{"formula": "RhBiSe", "sg": "P213", "case": "temperature: 300", "xc": "r2SCAN+rVV10", "c-axis phonon thermal conductivity κph at T = 300 K (Boltzmann transport equation, r²SCAN meta-GGA) [W/(m K)]": 12.07}